Simulation summary

At the r2SCAN meta-GGA level, Pb3S3Se2Sn2 (110) in I4mm (d_slab = 5.9 Å) shows a surface energy of 0.09 J m-2.
At the DD-PBE0 level, wurtz-kesterite GeLi2Se4Zn shows a computed largest gap near EF of 3.159 eV and a computed HOMO-LUMO gap of 3.159 eV. As measured, it has a band gap of 1.86 eV (monoclinic).
At the SOGGA level, the (100) surface of Ti-Pt-Zn compound Ti2Pt3Zn in C2/m (d_slab = 4.1 Å) shows a magnetization M of 0.01 Bohr magnetons per atom.
According to rev-vdW-DF2, Al2PbBr6 (aluminum lead bromide) in R3 has a bulk modulus K of 10 GPa.